With r²SCAN, we obtain for Nb3Mo3B4 (space group Amm2) an elastic constant (C11) of 500 GPa, an elastic constant (C12) of 165 GPa, an elastic constant (C13) of 168 GPa, an elastic constant (C22) of 521 GPa, an elastic constant (C23) of 172 GPa and an elastic constant (C33) of 516 GPa. Calculations on Ba2Sr3Au4 (space group P21/c) with r²SCAN yield a calculated band gap with spin-orbit coupling of 0.00 eV. With r2SCAN+rVV10, we obtain for Ba$_2$CdAs$_2$ (space group Cmc2$_1$, No. 36) an elastic constant (C11) of 83.7 GPa, an elastic constant (C12) of 26.0 GPa, an elastic constant (C13) of 27.3 GPa, an elastic constant (C22) of 62.5 GPa, an elastic constant (C23) of 29.0 GPa and an elastic constant (C33) of 54.9 GPa. With r2SCAN+rVV10, we obtain for La$_6$SiSe$_2$S$_3$ (space group C2/m, No. 12) a plasma frequency of 3.15 eV, a rms Fermi velocity of 5.01 ×10⁵ m/s, a resistivity times mean free path of 26.3 ×10⁻¹⁶ Ω m², a lowest plasma frequency of 2.64 eV, a highest plasma frequency of 3.40 eV and a resistivity times mean free path along best axis of 23.2 ×10⁻¹⁶ Ω m². With r2SCAN+rVV10, we obtain for Na$_3$LaNd$_2$Se$_6$ (space group C2/m, No. 12) an electron mass (along b) of 0.49 m_e, an electron mass (at 3° from a) of 0.50 m_e and an electron mass (at 3° from the normal to the ab plane) of 0.60 m_e. With r²SCAN, we obtain for Sr$_2$La$_2$MgRu$_3$O$_{12}$ (space group P1, No. 1) a plasma frequency of 0.36 eV, a rms Fermi velocity of 1.29 ×10⁵ m/s, a resistivity times mean free path of 558 ×10⁻¹⁶ Ω m², a lowest plasma frequency of 0.17 eV, a highest plasma frequency of 0.56 eV and a resistivity times mean free path along best axis of 241 ×10⁻¹⁶ Ω m². With r²SCAN, we obtain for MgNi$_2$Sn$_4$ (space group R-3m, No. 166) a quadrupole coupling size (Ni) of 1.26 MHz and a highest NQR line (Ni) of 0.629 MHz. With r²SCAN, we obtain for Ca$_2$Ag$_3$ (space group Cmce, No. 64) an elastic constant (C11) of 61.5 GPa, an elastic constant (C12) of 37.3 GPa, an elastic constant (C13) of 46.5 GPa, an elastic constant (C22) of 62.2 GPa, an elastic constant (C23) of 40.9 GPa and an elastic constant (C33) of 72.9 GPa. Calculations on C$_{16}$H$_{19}$NO (space group P-1, No. 2) with HSE06 yield a calculated band gap of 3.57 eV. With r²SCAN, we obtain for IrSnGe (space group F-43m) a bulk modulus of 139 GPa. Calculations on Rb2YbMgSb2 (space group P-4m2) with r2SCAN+rVV10 shifted to the HSE06 gap yield a refractive index at long wavelengths of 2.52, an electronic permittivity of 6.37, a refractive index at 589 nm of 2.82, a birefringence at long wavelengths of 0.105, a birefringence at 589 nm of 0.146 and an onset of direct absorption at 1 per μm of 1.75 eV. With r²SCAN, we obtain for BeZnGe$_2$As$_4$ (space group I-4, No. 82) a field gradient Vzz (Be) of 0.023 ×10²¹ V/m², a field gradient's asymmetry (Be) of 0.00, a quadrupole coupling size (Be) of 0.029 MHz, a highest NQR line (Be) of 0.014 MHz, a field gradient Vzz (Zn) of -0.31 ×10²¹ V/m² and a field gradient's asymmetry (Zn) of 0.00.